{"formula": "amorphous SiBCN containing 8 atomic percent hydrogen (modeled as Si28B24N54C8H10)", "case": "reaction Si-N + HF → Si-F + H-N of one molecule with one Si-N bond, at one 1.78 Å bond picked as typical, with the attacked Si bonded to 4 N, and the leaving N to 3 Si at angles of 111° and 122° to the bond", "xc": "PBE0-D3(BJ) on r2SCAN+rVV10 geometries", "remark": "the same calculation in r2SCAN+rVV10 missed its lab check on reaction energies; the glass is a bond-switching model; this glass's gap and easiest reactions may be those of defects", "reaction energy relative to the gas-phase molecule and the pristine glass (negative = exothermic) [eV]": -0.64}
{"formula": "amorphous AlN", "case": "one Ne atom, at one cell's bottleneck, in a ring of 4 Al and 4 N atoms, centred 1.68 Å from the nearest atom of the undisturbed glass, closest contact Ne to Al 2.04 Å", "xc": "rev-vdW-DF2 on r2SCAN+rVV10 geometries", "remark": "not checked against measurements; a learned potential made the glass; bonds of the glass change", "overall permeation barrier along the optimal minimum-energy path (MEP) through the glass, referenced to the isolated gas species [eV]": 3.92, "percolation barrier for diffusion through the glass, measured from the deepest site [eV]": 2.60}
{"formula": "gas-phase reaction SnMe3(Me-amd) → SnMe3 + Me-amd", "case": "Me-amd: N,N'-dimethylacetamidinato", "xc": "a collision-limit estimate on CCSD(T)//PBE0-D3(BJ)", "remark": "not checked against measurements; the program warned about an electronic state", "upper limit of log10 k∞ (k∞ in s⁻¹) at 200 °C": -16.6, "upper limit of log10 k∞ (k∞ in s⁻¹) at 300 °C": -10.3, "upper limit of log10 k∞ (k∞ in s⁻¹) at 400 °C": -5.8}
{"formula": "Al0.75Sc0.25N (wurtzite), Si content 12.5% of cation sites, compensating cation vacancies 4.17% of cation sites", "case": "stress-free, one quasi-random Al28Sc12Si6N48 cell, single domain", "xc": "r2SCAN+rVV10", "remark": "not checked against measurements", "e33 [C/m2]": 2.25, "e31 [C/m2]": -0.55, "e15 [C/m2]": -0.23, "clamped-film piezoelectric coefficient e31,f [C/m2]": -1.59}
{"formula": "polar o-ZrO2 co-doped with cation-site Al (3.12%) and anion-site F (1.56%)", "case": "stress-free, one quasi-random Zr31AlO63F cell", "xc": "r2SCAN+rVV10", "remark": "not checked against measurements", "Hill bulk modulus, BH [GPa]": 204, "polycrystalline shear modulus in the Hill approximation [GPa]": 105}
{"formula": "polar orthorhombic (Pca21) Hf0.5Zr0.5O2 with Y on 3.12% of the cation sites and Ta on 3.12% of the cation sites", "case": "stress-free, one quasi-random Hf15Zr15YTaO64 cell, uniform polarization reversal through the tetragonal structure", "xc": "PBEsol", "remark": "the same calculation in r2SCAN+rVV10 missed its lab check; real films switch at far lower fields", "intrinsic switching field from the maximum slope of the energy path, forward [MV/cm]": 14.0, "intrinsic Ec from the steepest slope of the path (backward) [MV/cm]": 13.5}
{"formula": "α-cristobalite SiO2(101) slab bearing 4.9 single silanols (≡Si-OH) per square nanometer of surface", "case": "band of the C-C stretch of CH3 bonded to C (mixed with the N-C stretch of CH3 bonded to N; 2 modes per cell) at the reacting site after the step O-H* + Hf(NEtMe)4 → O-Hf(NEtMe)3* + HNEtMe, 1.6 nm² cell", "xc": "rev-vdW-DF2", "remark": "the product may have lower forms", "mean bond distance of the stretching bonds [Å]": 1.526}
{"formula": "unsupported 4-cation-layer (011) slab cleaved from ferroelectric o-Hf0.5Zr0.5O2 (Pca21)", "case": "polar axis c, Hf and Zr in alternate planes, 1×2 cell, with 1 × (O²⁻ added on the positive face and O²⁻ taken off on the negative face) per 75 Å² cell, faces named by its polarization as cut", "xc": "HSE06 on r2SCAN+rVV10 geometries", "remark": "not checked against measurements; the film left that phase as it relaxed, and what it became depends on the search", "slab energy in excess of the bulk crystal divided by the total area of both surfaces [J/m²]": 1.345, "ΔE vs. bulk monoclinic (P21/c) [meV per cation]": 853.2, "ΔE per added surface charge pair vs. the bare slab (ΔE < 0 is favorable) [eV]": -2.787, "difference in vacuum energy level, positively poled face minus negatively poled face [eV]": 0.79}